r²SCAN predicts that MnFe5Pd2 (space group Pmmm) (-2% biaxial strain in the (001) plane) has a lattice constant a of 4.052 Å, a lattice constant b of 4.106 Å, a lattice constant c of 6.332 Å, a density of 8.623 g/cm³, a mean distance to the nearest neighbour of 2.547 Å and a shortest distance from Fe to its first shell of neighbours of 2.513 Å.

GGA-PBEsol predicts that tetragonal Co₄PtPd₂Ni₃ (space group No. 99) (pressure: 5 GPa) has a density of states within about 0.2 eV of the Fermi level of 1.288 states/eV per atom, a spin polarisation near the Fermi level of -69.73 % and a largest spin moment on one atom of 1.844 μB.